Computed values

| Compound | Symmetry | Case | Method | Remark | Result |
|---|---|---|---|---|---|
| gas-phase reaction BOI⁻ → BO⁻ + I | - | - | ωB97M-V//ωB97X-D3(BJ) | not checked against measurements | dissociation energy at 0 K 1.66 eV |
| calcium–vanadium neutral-atom pair in isolation | - | lowest electronic state found, relative to the separate atoms | scalar-relativistic CCSD(T) | not checked against measurements | interaction potential at an internuclear distance of 1.4 Å 14.69 eV; interaction potential at an internuclear distance of 1.5 Å 9.832 eV; interaction potential at an internuclear distance of 2.4 Å 0.408 eV |
| face-centred cubic copper (111) with a thin melt-quenched TiN cap layer | - | layer of 43 atoms per nm², mean of 2 samples, 89 Å² surface cell | LAK + Boltzmann transport | the same calculation in r2SCAN missed its lab check; a learned potential made the layer; so thin a layer can crystallize, which makes the result depend on the cell | 1 − p, with p the Fuchs specularity parameter (0 for specular reflection) 0.904; thickness-normalized surface resistivity contribution, Δρ·t per surface, thick film 10.62 μΩ cm nm |
| gas-phase dissociative electron attachment e⁻ + AlH3(NHMe2) → AlH2(NHMe2) + H⁻ | - | - | ωB97M-V//ωB97X-D3(BJ) | not checked against measurements | thermochemical reaction threshold ΔE(0 K) 3.09 eV |
| NiSi2 | Fm-3m | C on Si's site | GGA-PBEsol | not checked against measurements; the real crystal may never be dilute in its defects | E$_f$ − E$_f$,min for C sites, Ni-rich limit bounded by zero native defect formation energy 0.44 eV; E$_f$ − E$_f$,min for C sites, Si-rich limit bounded by zero native defect formation energy 2.56 eV; defect formation energy relative to the lowest-energy C site, with chemical potentials halfway between their extremes 1.50 eV |
| first transition state for Si-N bond breaking in silicon nitride wet etching (cluster model Si(OH)$_2$F-NHSiH$_3$, aqueous, H2O attack assisted by H$_3$PO$_4$) | - | 3 further explicit waters, etchant at 1 mol/L, associative path; at this point: Si-O forms | ωB97M-V/SMD//B3LYP-D4 | - | Wiberg bond index of the Si–N bond to the leaving group 0.80; central Si atomic charge (IAO) 1.91 e; IAO charge on the leaving N -1.20 e; Wiberg bond order (WBO) of the forming silicon–oxygen bond 0.18 |
| ZrN | Fm$\bar{3}$m | point defect $\mathrm{Cu_{N}}$, rich limits set by the pure elements or spontaneous vacancies, ignoring other compounds | PBEsol on r²SCAN geometries | not checked against measurements | defect formation energy of dissolved Cu, Zr-rich chemical potentials, bulk Cu reference 2.43 eV; defect formation energy of dissolved Cu, N-rich chemical potentials, bulk Cu reference 5.40 eV |
| beta-Ga$_2$O$_3$ | - | point defect $\mathrm{O_{i}}$, charge -1, spin 1/2, about Ci symmetry, nucleus: Ga with 6 O at 1.93 to 2.15 Å, 2.53 Å from the atom with the most spin, mean of 2 alike | HSE06 hybrid DFT | this charge is never the stable one; the isotropic part lacks core polarization | ⁶⁹Ga isotropic hyperfine coupling -32.8 MHz; anisotropic part (A∥ − a$_{iso}$)/2 of the ⁶⁹Ga hyperfine interaction -0.91 MHz |
| AlAs | - | point defect $\mathrm{H_{As}}$, neutral, H relaxed off the site, like an interstitial beside a vacancy | HSE06 (partly with r²SCAN force constants) + T-matrix and Boltzmann transport | the same calculation in r2SCAN missed its lab check | defect density required to reduce the lattice thermal conductivity by 10% at 300 K 2e+18 per cm³; defect density required to reduce the lattice thermal conductivity by 50% at 300 K 2.6e+19 per cm³ |
| densified glassy SiO$_2$ | - | one Ar atom, at one cell's lowest site, centred 2.99 Å from the nearest atom of the undisturbed glass, closest contact Ar to O 3.03 Å | r²SCAN on r²SCAN+rVV10 geometries | not checked against measurements; the glass is a bond-switching model | insertion energy (from the gas phase, negative when bound) 0.09 eV |
| amorphous InGaZnO$_4$ (a-InGaZnO$_4$) | - | Zn atom (neighbours O at 1.91, 1.96 and 2.02 Å; H at 1.76 Å; nearest metal Ga at 2.93 Å; 1.76 Å from the defect) at an O vacancy holding one H (charge +1; as H on metal; the missing O was bonded to 2 In, 1 Ga and 1 Zn; nearest metals In at 2.0 Å, Zn at 2.1 Å, Ga at 2.2 Å, In at 2.8 Å and Zn at 3.2 Å) | HSE06 on r²SCAN geometries | such values missed their lab check; a learned potential made the glass | ⁶⁷Zn quadrupolar coupling constant C_Q -22.0 MHz; η (EFG) 0.72 |
| GaAs | - | vacancy-assisted diffusion of substitutional tin on gallium sites, path: the lowest for long-range travel, charge -2 | r2SCAN meta-GGA | a rival form or path lies close; this method missed its lab check | lowest principal component of the activation elastic dipole tensor, transition state minus the orientation average of the ground state (positive if the crystal expands) -2.9 eV; intermediate principal value of the saddle-point elastic dipole tensor relative to the orientation-averaged ground state (positive = expansive) 0.2 eV; highest principal value of the activation elastic dipole tensor (saddle point minus orientation-averaged ground state, positive for expansion) 5.7 eV |
| hydroxylated m-HfO$_2$($\bar{1}$11) with terminal and bridging OH coverages of 2.3 and 2.3 nm⁻² | - | C atom (in C5H5Ru; bonded to H, 2 C and Ru; one of 5 alike) of the adsorbed product of the step O-H* + RuCp2 → O-Ru(C5H5)* + CpH, coverage 0.76 per nm² | HSE06 ΔSCF on r²SCAN+rVV10 geometries | not checked against measurements; the product may have lower forms | core-level C 1s binding-energy shift (relative to C bonded to H, 2 C and Ru in gaseous RuCp2) -0.06 eV |
| amorphous Si$_{36}$N$_{22}$C$_{28}$H$_{54}$ (SiCN:H, [H] = 39 at.%) | - | reaction Si-CH3 + H2O → Si-OH + CH4 of one molecule with one Si-CH3 bond, at one 1.86 Å bond picked as typical, with the attacked Si bonded to 2 N and 2 C, and the leaving C to 3 H and 1 Si at angles of 110°, 110° and 113° to the bond, with the molecule beside it, before it reacts | r²SCAN+rVV10 | the glass is a bond-switching model | internuclear distance r between the attacked silicon and the leaving carbon 1.86 Å; Si(attacked)–O(molecule) distance 4.56 Å; distance between the attacking molecule's oxygen and the transferring hydrogen 0.98 Å; r(leaving C···transferred H) 4.38 Å |
| monoclinic ZrO$_2$($\bar{1}$11), hydroxylated (4.5 bridging OH per nm²) | - | reaction Ru(tmm)(CO)3 → Ru(tmm)(CO)2* + CO (Ru(tmm)(CO)3 = tricarbonyl(trimethylenemethane)ruthenium) at a full inhibitor layer of acetic acid (bound by AcOH + OH* → C2H3O2* + H2O; 4.5 per nm²), less one molecule per cell,, 1.33 nm² cell, gas at 10 Pa | transition-state theory on ωB97M-V//r²SCAN+rVV10 | not checked against measurements; no saddle was found; the products lie above the transition state; with estimated vibrations | log10 of the net rate per site in s⁻¹ at 150 °C, ignoring competing reactions -8.9; log10 of the net rate per site in s⁻¹ at 250 °C, ignoring competing reactions -7.1; log10 of the net rate per site in s⁻¹ at 350 °C, ignoring competing reactions -5.9 |
| amorphous In$_2$O$_3$ (a-In$_2$O$_3$) | - | In atom (bonded to 6 O; 2.84 Å from the defect) at interstitial H (charge -1; as a hydroxyl; nearest metals In at 2.6 Å, In at 2.7 Å, In at 2.8 Å, In at 2.8 Å and In at 3.1 Å) | HSE06 on r²SCAN geometries | such values missed their lab check, which had only other elements; a learned potential made the glass; it may ionize in a larger cell; metals trap two of the electrons, and in HSE06 such forms are almost never as stable as charge +1; includes a lasting rearrangement of the glass | ¹¹⁵In NMR quadrupolar coupling parameter C_Q -196 MHz |
| amorphous TiO$_2$ film surface with an areal OH density of 4.1/nm² | - | TiCl4 adsorbed on a full inhibitor layer of acetic acid (bound by AcOH + OH* → C2H3O2* + H2O; 4.1 per nm²), less one molecule per cell,, 1.46 nm² cell | optB88-vdW//r²SCAN+rVV10 | not checked against measurements; one patch of a glass that a learned potential made | molecular adsorption energy (negative if bound) -0.83 eV |
| reaction Ni(acac)2* + H* → Ni(acac)* + Hacac* on Ni/Si-terminated NiSi(111) | - | Hacac: acetylacetone (enol), acac: acetylacetonate | RPBE//rev-vdW-DF2 | an adsorbed state has a lower form, perhaps behind a barrier; only an estimate, as no saddle converged | activation energy E$_a$ (reference: reactants adsorbed separately) 0.70 eV |
| bare (111)-oriented platinum surface | - | surface Pt atom (bonded to 9 Pt, and to C of the adsorbate; 0.2 Å above the adsorbate-free surface's top heavy atom; one of 3 alike) beside the adsorbed product of the step Ru(dmbd)(CO)3 → C9H9O3Ru* + H* (Ru(dmbd)(CO)3 dissociates at a C-H bond of one of the diene's methyls; dmbd = 2,3-dimethylbutadiene), coverage 0.94 per nm² | r²SCAN+rVV10 | the program warned about the relaxation's electronic state; the product may have lower forms | shortest Pt–Pt bond 2.75 Å; longest Pt-Pt bond distance 2.95 Å; platinum–carbon bond distance to the adsorbate 1.97 Å |
| gas-phase dissociative ionization e⁻ + SiF2(OEt) → SiF2⁺ + OEt + 2 e⁻ | - | - | CCSD(T)//ωB97X-D3(BJ) | not checked against measurements; a structure keeps a stray imaginary mode | thermochemical reaction threshold ΔE(0 K) 13.65 eV |
| reaction Ru(EtCp)(dmpd)* → Ru(dmpd)* + (EtCp)* on Ru(0001) precovered with 0.6 (EtCp) per nm² | - | 1.59 nm² cell, dmpd: 2,4-dimethylpentadienyl | rev-vdW-DF2 | this method missed its lab check on clean surfaces' barriers; DFT didn't follow the whole path; the saddle is mainly another motion than the bond's breaking; the clean surface's value is doubtful | TS energy shift, covered minus clean surface, gas-referenced 0.40 eV |
| bare (110)-oriented molybdenum surface | - | Hf atom (in C11H13Hf; bonded to H and 11 C, and to 3 Mo of the surface) of reacted HfCp2Me2 (split into C11H13Hf (on Mo) and CH3 (on Mo)), coverage 0.89 per nm² | PBEsol ΔSCF on r²SCAN+rVV10 geometries | its lab check passed, but had no case like this; its calibration, in a metal, may not carry over; other products may be lower; less sure for a transition metal in a compound | binding energy of the Hf 4f7/2 photoemission line (zero at the Fermi level, calibrated using one measured line) 15.25 eV |
| amorphous In-Ga-Zn oxide (In:Ga:Zn = 4:2:3) | - | O atom (bonded to 3 In at 2.07 to 2.17 Å), defect-free, quenched sample 5 | r2SCAN meta-GGA | such values missed their lab check; a learned potential made the glass | ¹⁷O quadrupolar coupling constant C_Q 4.44 MHz; η (EFG) 0.30 |
| dangling bond on an N atom bonded to two Si, near Si$_3$N$_4$/polar-Al$_{0.25}$Ga$_{0.75}$N interfaces | - | 4.8 Å into the amorphous Si3N4 from interface 2, the N face, (000-1), of Al0.25Ga0.75N against Si3N4, total charge 0, reaction: N• + H2 → N-H + H | HSE06 + transition-state theory with a kT/h prefactor | one path at one site in one model; not checked against measurements | common logarithm of the zero-point-corrected back-reaction rate in s⁻¹ at 125 °C 7.0; common logarithm of the zero-point-corrected back-reaction rate in s⁻¹ at 400 °C 9.6 |
| a single Ru adatom on Cu(100) with a quarter monolayer of I | - | - | r²SCAN+rVV10 | this method missed its lab check on metal adatoms; the added element's arrangement is assumed | ΔE$_{ads}$ from the free atom (negative = exothermic) -4.095 eV |
| prereaction complex for gas-phase formation of CoHI(CO)$_3$ from Co(CO)$_3$ and HI by oxidative addition (OA) | - | doublet | PW6B95-D3(BJ)//ωB97X-D3(BJ) | not checked against measurements | ΔH(298 K) relative to separated reactants -31.4 kJ mol⁻¹ |
| gaseous Ni(CO)2 | - | name: dicarbonylnickel | B2GP-PLYP-D3(BJ)//ωB97X-D3(BJ) | not checked against measurements; the double hybrid and the other functionals disagree | vertical ionization energy 9.28 eV |
| the reaction CH2NH2* → CH2NH* + H* on Mo/N-terminated β-Mo2N(001) | - | - | harmonic transition-state theory on r²SCAN+rVV10//rev-vdW-DF2 | the same calculation in rev-vdW-DF2 missed its lab check on barriers; the program warned about an electronic state | log10 of the rate constant of the forward reaction in s⁻¹ at 200 °C 3.0; log10 of the rate constant of the forward reaction in s⁻¹ at 300 °C 4.7; log10 of the rate constant of the forward reaction in s⁻¹ at 400 °C 5.9 |
| gas-phase dissociative electron attachment e⁻ + TaEtCl → TaEt⁻ + Cl | - | - | CCSD(T)//ωB97X-D3(BJ) | not checked against measurements; a ground state's spin is unsure; spin-contaminated | thermochemical reaction threshold ΔE(0 K) 4.53 eV |
| aqueous complex formation ([Hg(H$_2$O)$_6$]^2+ + C$_2$H$_2$N$_3$^- = [Hg(C$_2$H$_3$N$_3$)(OH)(H$_2$O)$_2$]^+ + 3 H$_2$O) | - | ligand, in any protonation state: 1,2,4-triazole | r²SCAN-D4/SMD//B3LYP-D4 with 12 explicit outer waters | the same calculation in ωB97M-V/SMD missed its lab check; the method's mean absolute error on like measurements is 1.9 log units | common logarithm of the equilibrium binding constant at 25 °C 12.4 |
| an extra Bi atom in fluorosilicate glass (SiOF) with 7% F | - | charge 0, mean over cells' lowest sites | r2SCAN meta-GGA | the glass is a bond-switching model | atoms-in-molecules (AIM) charge on Bi 0.14 e; total magnetic moment 3 Bohr magnetons |
| amorphous InGaO_x (In/Ga = 1/5) | - | Ga atom (with a share of the trapped electrons; neighbours O at 1.98, 2.04, 2.04 and 2.05 Å; nearest metal Ga at 2.56 Å; 1.64 Å from the defect) at an O vacancy (charge 0; the missing O was bonded to 3 Ga; nearest metals Ga at 1.5 Å, Ga at 1.6 Å, Ga at 2.3 Å, In at 3.1 Å and Ga at 3.4 Å) | r2SCAN meta-GGA | a learned potential made the glass | additional s electron count in the atom's sphere compared with its defect-free value 0.10 |